Compound; Space group; Case; Functional; Remark; Total spin population on the Sb atoms [electrons]; Total spin population on the Si atoms [electrons]
diamond cubic elemental silicon; Fd-3m; antimony–vacancy complex (Sb_Si–V_Si), charge 0, spin 1/2, about Cs symmetry; HSE06; the ground state is unsure; 0.02; 0.98